First-principles data

Formula, Symmetry, Method, Result
Ba2Mg5Zn5, No. 47, r2SCAN, plasma frequency 4.45 eV; rms electron group velocity at EF 5.87 ×10⁵ m/s; product of resistivity and mean free path 15.8 ×10⁻¹⁶ Ω m²; lowest plasma frequency ωp 3.65 eV; largest principal value of ωp 5.70 eV; resistivity × MFP along the best axis 10.7 ×10⁻¹⁶ Ω m²
Gd4B2N5, No. 12, HSE06, computed electronic band gap 0.00 eV
Mg3CuAl3Ge2, No. 189, r2SCAN, formation energy -0.19 eV atom⁻¹
CaCr2O(PO4)2, No. 62, r2SCAN+U shifted to the HSE06 gap, refractive index n (λ → ∞) 1.78; ion-clamped dielectric constant 3.17; real refractive index (589 nm) 1.81; long-wavelength Δn 0.050; birefringence at 589 nm 0.053; Abbe number Vd 39
RbNaGeF6, No. 149, r2SCAN, formation energy -2.95 eV atom⁻¹
BaZrO3, R-3, r2SCAN, electron effective mass m* 0.70 m₀
SrMg2Au2, No. 139, r2SCAN, real part of the relative permittivity at 633 nm -13; imaginary part of the dielectric constant at a wavelength of 633 nm 14
Li8TiO6, P63cm, r2SCAN shifted to the HSE06 gap, refractive index n (λ → ∞) 1.70; ion-clamped dielectric constant 2.90; real refractive index (589 nm) 1.73; long-wavelength Δn 0.004; birefringence at 589 nm 0.004; Abbe number Vd 43